Calculated properties

| formula | space group | method | remark | result |
|---|---|---|---|---|
| Pb3Zn2Te5 | I-4m2 | LDA | doubtful: it includes the strain energy of another functional's geometry | formation energy -0.12 eV per atom |
| YCuAs | P6_3/mmc | r²SCAN+rVV10 | - | density of states within about 0.2 eV of the Fermi level 0.484 states/eV per atom |